Crystal; Symmetry; Theory; First-neighbor distance r(Ca–Te) [angstrom]; First-neighbor distance r(Pu–Te) [angstrom]
Ca4PuTe5; I4/mmm; r²SCAN+rVV10; 3.17; 3.17